At the HSE06 level, a C_3≡B configuration, B substituting for the dangling-bond Si, near the Al2O3/4H-SiC(0001) interface (depth 0.9 Å in the 4H-SiC, Al2O3 on Si-face (0001), interface 1) (remark: one site in one model; shallow levels aren't counted) shows a charge state stable throughout the bandgap of 4H-SiC of 0.00 e. At the TASK level, P on Si's site near the interface of SiO2 on the polar faces of 4H-SiC (5.8 Å into the 4H-SiC from interface 1, the Si face, (0001), of 4H-SiC against SiO2) (remark: one site in one model; shallow levels aren't counted) shows a charge state stable throughout the bandgap of 4H-SiC of 1 e.